Computed values

Compound; Space group; System; Method; Remark; Activation energy for migration along [001] neglecting zero-point energy [eV]; Diffusion barrier along [001] with r2SCAN zero-point correction [eV]
IrO2; #136; interstitial sulfur diffusion, host O pushed off its site and replaced by S in the relaxed initial state; RPBE on rescaled r2SCAN geometries; not checked against measurements; 1.40; 1.34
Mo2C; #60; interstitial nitrogen diffusion, host C pushed off its site and replaced by N in the relaxed initial state; r2SCAN+rVV10 on rescaled r2SCAN geometries; "not checked against measurements; the lowest interstitial has a host atom off its site, which may take a high barrier to reach; in the undisturbed crystal it would dissolve less, bind to vacancies more strongly and perhaps move faster; reaching this path from the most stable site may cost more"; 1.57; 1.56